Compound & Symmetry & Method & Remark & Energy of mixing from Ru2Rh3Pt2 and Ir2Rh3Pt2 in the C2/m structure [meV/atom] \\
\hline
IrRuRh3Pt2 & Cm & LDA & doubtful: it includes the strain energy of another functional's geometry & -4.831 \\